DFT results

* stibnite Sb2S3, point defect F(S), 4c Wyckoff site, 3 Sb neighbors, mean distance 2.75 Å: HSE06 hybrid DFT (remark: a further charge may be stable; this method missed its lab check) maximum stable charge state 1 e, lowest stable charge state -1 e
* C-type Dy2O3, point defect As(O): r2SCAN with HSE06 band edges (remark: a charge may not be stable; the carriers may be the host's own; a further charge may be stable; this method missed its lab check) maximum stable charge state 7 e
* Al3InAs4 (P-43m, No. 215), point defect Cr(i), chemically ordered alloy: HSE06 hybrid DFT (remark: a lower state may be missing; a charge may not be stable; a further charge may be stable; this method missed its lab check) maximum stable charge state 2 e